Calculated properties

| crystal | space group | theory | result |
|---|---|---|---|
| Sc3Zn2 | P4/mmm | r2SCAN | states at the Fermi level per eV per atom of its element (Sc 3d) 1.06; states at the Fermi level per eV per atom of its element (Zn 3d) 0.020 |
| MgTiCoNi | F-43m | r2SCAN | states at the Fermi level per eV per atom of its element (Ti 3d) 0.64; states at the Fermi level per eV per atom of its element (Co 3d) 0.20; states at the Fermi level per eV per atom of its element (Ni 3d) 0.34 |
| BaMgAl2Si | Imm2 | r2SCAN | states at the Fermi level per eV per atom of its element (Ba 5d) 0.27; states at the Fermi level per eV per atom of its element (Al 3p) 0.23; states at the Fermi level per eV per atom of its element (Si 3p) 0.17 |
| GdFe2Si2 | I4/mmm | r2SCAN | states at the Fermi level per eV per atom of its element (Gd 5d) 0.32; states at the Fermi level per eV per atom of its element (Gd 4f) 0.011; states at the Fermi level per eV per atom of its element (Fe 3d) 0.31; states at the Fermi level per eV per atom of its element (Si 3p) 0.13 |
| Ca2AgAu4Ge3 | P-4m2 | r2SCAN | states at the Fermi level per eV per atom of its element (Ca 3d) 0.29; states at the Fermi level per eV per atom of its element (Ag 4d) 0.064; states at the Fermi level per eV per atom of its element (Au 5d) 0.11; states at the Fermi level per eV per atom of its element (Ge 4s) 0.044; states at the Fermi level per eV per atom of its element (Ge 4p) 0.55 |
| VCr3As4 | P2/m | r2SCAN | states at the Fermi level per eV per atom of its element (V 3d) 1.59; states at the Fermi level per eV per atom of its element (Cr 3d) 0.24; states at the Fermi level per eV per atom of its element (As 4s) 0.010; states at the Fermi level per eV per atom of its element (As 4p) 0.15 |
| Ti3Co2Zn | P4/mmm | r2SCAN | states at the Fermi level per eV per atom of its element (Ti 3d) 0.72; states at the Fermi level per eV per atom of its element (Co 3d) 0.19; states at the Fermi level per eV per atom of its element (Zn 3d) 0.013 |
| TaCuGaAl | Pmmm | r2SCAN | states at the Fermi level per eV per atom of its element (Ta 5d) 0.56; states at the Fermi level per eV per atom of its element (Cu 3d) 0.069; states at the Fermi level per eV per atom of its element (Ga 4s) 0.007; states at the Fermi level per eV per atom of its element (Ga 4p) 0.10; states at the Fermi level per eV per atom of its element (Al 3p) 0.081 |
| Zr2RhAl3 | R-3m | r2SCAN | states at the Fermi level per eV per atom of its element (Zr 4d) 1.32; states at the Fermi level per eV per atom of its element (Rh 4d) 0.53; states at the Fermi level per eV per atom of its element (Al 3p) 0.25 |
| Ni3IrSi2 | Pmc21 | r2SCAN | states at the Fermi level per eV per atom of its element (Ni 3d) 0.27; states at the Fermi level per eV per atom of its element (Ir 5d) 0.37; states at the Fermi level per eV per atom of its element (Si 3p) 0.13 |
| WMo3 | Fm-3m | r2SCAN | states at the Fermi level per eV per atom of its element (W 5d) 0.36; states at the Fermi level per eV per atom of its element (Mo 4d) 0.51 |
| Cr2Ru3Ir3 | Pm | r2SCAN | states at the Fermi level per eV per atom of its element (Cr 3d) 0.76; states at the Fermi level per eV per atom of its element (Ru 4d) 0.68; states at the Fermi level per eV per atom of its element (Ir 5d) 0.48 |
| Y3SiTe2 | C2/c | r2SCAN+rVV10 | states at the Fermi level per eV per atom of its element (Y 4d) 0.52; states at the Fermi level per eV per atom of its element (Si 3p) 0.096; states at the Fermi level per eV per atom of its element (Te 5s) 0.003; states at the Fermi level per eV per atom of its element (Te 5p) 0.057 |
| IrPd5Zn6 | Cmmm | r2SCAN | states at the Fermi level per eV per atom of its element (Ir 5d) 0.30; states at the Fermi level per eV per atom of its element (Pd 4d) 0.19; states at the Fermi level per eV per atom of its element (Zn 3d) 0.007 |
| PtAg6Au5 | C2/m | r2SCAN | states at the Fermi level per eV per atom of its element (Pt 5d) 0.38; states at the Fermi level per eV per atom of its element (Ag 4d) 0.035; states at the Fermi level per eV per atom of its element (Au 5d) 0.091 |
| TeSe | Pmmn | r2SCAN+rVV10 | states at the Fermi level per eV per atom of its element (Te 5s) 0.011; states at the Fermi level per eV per atom of its element (Te 5p) 0.17; states at the Fermi level per eV per atom of its element (Se 4p) 0.10 |
| BaCrS2 | P4/nmm | r2SCAN | states at the Fermi level per eV per atom of its element (Ba 5d) 0.011; states at the Fermi level per eV per atom of its element (Cr 3d) 0.23; states at the Fermi level per eV per atom of its element (S 3p) 0.037 |
| Sn4TeSe3 | Pm | r2SCAN+rVV10 | states at the Fermi level per eV per atom of its element (Sn 5s) 0.001; states at the Fermi level per eV per atom of its element (Sn 5p) 0.007; states at the Fermi level per eV per atom of its element (Te 5s) 0.001; states at the Fermi level per eV per atom of its element (Te 5p) 0.003; states at the Fermi level per eV per atom of its element (Se 4p) 0.002 |
| V5GaB2 | I4/mcm | r2SCAN | states at the Fermi level per eV per atom of its element (V 3d) 0.69; states at the Fermi level per eV per atom of its element (Ga 4s) 0.008; states at the Fermi level per eV per atom of its element (Ga 4p) 0.056; states at the Fermi level per eV per atom of its element (B 2p) 0.056 |
| La5AuGa4 | P4/mmm | r2SCAN | states at the Fermi level per eV per atom of its element (La 5d) 0.80; states at the Fermi level per eV per atom of its element (La 4f) 0.094; states at the Fermi level per eV per atom of its element (Au 5d) 0.19; states at the Fermi level per eV per atom of its element (Ga 4s) 0.037; states at the Fermi level per eV per atom of its element (Ga 4p) 0.39 |
| Sr2Pd4GeSb3 | P-4m2 | r2SCAN | states at the Fermi level per eV per atom of its element (Sr 4d) 0.41; states at the Fermi level per eV per atom of its element (Pd 4d) 0.36; states at the Fermi level per eV per atom of its element (Ge 4s) 0.16; states at the Fermi level per eV per atom of its element (Ge 4p) 0.42; states at the Fermi level per eV per atom of its element (Sb 5s) 0.054; states at the Fermi level per eV per atom of its element (Sb 5p) 0.63 |
| Sc2Mg2CuAgAu2 | P-4m2 | r2SCAN | states at the Fermi level per eV per atom of its element (Sc 3d) 1.12; states at the Fermi level per eV per atom of its element (Cu 3d) 0.11; states at the Fermi level per eV per atom of its element (Ag 4d) 0.053; states at the Fermi level per eV per atom of its element (Au 5d) 0.072 |
| MgRh2Ga | Fm-3m | r2SCAN | states at the Fermi level per eV per atom of its element (Rh 4d) 0.38; states at the Fermi level per eV per atom of its element (Ga 4s) 0.040; states at the Fermi level per eV per atom of its element (Ga 4p) 0.18 |
| Ti4N3S | P63/mmc | r2SCAN | states at the Fermi level per eV per atom of its element (Ti 3d) 0.68; states at the Fermi level per eV per atom of its element (N 2p) 0.070; states at the Fermi level per eV per atom of its element (S 3p) 0.089 |